Computed values

formula	space group	case	functional	m$_{e}$* [mₑ]
wurtzite AlN	P63mc	+3.6% shear strain between [0001] and [11-20]	DFT-LDA	0.32